Computed values

## AlN, Zn–Hf defect pair (Zn_{Al}–Hf_{Al}), charge -1, spin 1/2, about Cs symmetry, nucleus: Al with 4 N at 1.89 to 1.93 Å, 2.99 Å from the atom with the most spin, mean of 2 alike
HSE06 results
²⁷Al quadrupolar coupling constant: -1.42 MHz
quadrupolar asymmetry parameter ηQ: 0.27
spin density integrated over the atom's Voronoi cell: 0.120 electrons
PAW-sphere s spin population of the atom: 0.002 electrons
p-projected spin magnetization within the atom's PAW sphere: 0.014 electrons
d-projected spin magnetization within the atom's PAW sphere: 0.013 electrons